Calculations on SrMoS3 in Pm-3m (at 1.5 GPa) with HSE03 yield a density of states within about 0.2 eV of the Fermi level of 0.449 states/eV per atom.